The (10-11) surface of ZrCo3 (space group R-3m) was studied in r2SCAN, where its work function Φ equals 3.51 eV.
Within r2SCAN, a (110)-oriented MnNi2 surface (space group I4/mmm) is found to have a work function Φ of 4.52 eV.
a (102)-oriented NbV2Ga surface (space group P4_2/mmc) was studied in r2SCAN, where its work function Φ equals 4.21 eV.
Within r2SCAN, a (10-10)-oriented AlNbN2 surface (space group P6_3/mmc) is found to have a work function Φ of 3.35 eV.
Within r2SCAN, the (10-10) surface of Mn5Ge3C (space group P63/mcm) is found to have a work function Φ of 4.64 eV.
Within r2SCAN, a (011)-oriented ordered CoAs0.5P0.5 surface (space group P2_1/m) is found to have a work function Φ of 5.05 eV.
The (110) surface of PdGaAl (space group F-43m) was studied in r2SCAN, where its work function Φ equals 4.54 eV.
a (101)-oriented Nb2V10Au3Hg surface (space group Pmmm) was studied in PBEsol, where its work function Φ equals 4.35 eV.